first transition state for Ti–O bond cleavage in TiF3-OTi(OH)3 (TiO2 cluster model) by H3PO4 in water, 3 further explicit waters, etchant at 1 mol/L, a path on which the metal first binds the new group; at this point: Ti-O forms by B3LYP-D4/C-PCM → Ti-O distance (bond to the leaving group) 1.802 Å, magnitude of the imaginary frequency 79 cm-1, Ti-O distance (forming bond) 3.011 Å, angle between the forming bond and the bond to the leaving group 71 degrees